According to optB88-vdW//rev-vdW-DF2, the HCOOH* + O* → HCOO* + OH* step on the (111) surface of Mo (remark: not checked against measurements) has a reaction energy E$_{rxn}$, non-interacting separate adsorbates of -0.50 eV.
According to r2SCAN+rVV10//rev-vdW-DF2, the reaction Ru(C6H6)(tmm)* → Ru(tmm)* + C6H6* on Ru(0001) (tmm: trimethylenemethane) (remark: this method puts whole depositions too far uphill) has a reaction energy E$_{rxn}$, non-interacting separate adsorbates of -3.17 eV.
At the rev-vdW-DF2//r2SCAN+rVV10 level, the reaction O-H* + SiH3Cl → O-SiH3* + HCl on amorphous SiO2 with 4.1 OH per nm² (1.45 nm² cell) (remark: not checked against measurements; one patch of a glass that a learned potential made; the reference surface relaxed to a lower form; the slab has a lower form) shows an adsorbed-product state energy with respect to the isolated reactants of -0.44 eV, a ΔE$_{rxn}$ (separated reactants → separated products) of -0.05 eV and a desorption energy E$_{des}$ of the gas-phase product of 0.39 eV.
According to rev-vdW-DF2, CH$_3$NHCHCH$_2$* dissociation to CH$_3$NHCCH$_2$* + H* at the (111) surface of rhodium (remark: not checked against measurements) has a reaction energy E$_{rxn}$, non-interacting separate adsorbates of -0.01 eV.
According to r2SCAN+rVV10, the reaction Ru(chd)(CO)3 → Ru(chd)(CO)2* + CO (Ru(chd)(CO)3 = tricarbonyl(1,3-cyclohexadiene)ruthenium) on amorphous Al2O3 with 7.2 OH per nm² (1.11 nm² cell) (remark: not checked against measurements; one patch of a glass that a learned potential made; other bonds change too; the slab has a lower form) has an adsorbed-product state energy with respect to the isolated reactants of 0.03 eV, a ΔE$_{rxn}$ (separated reactants → separated products) of 0.31 eV and a desorption energy E$_{des}$ of the gas-phase product of 0.28 eV.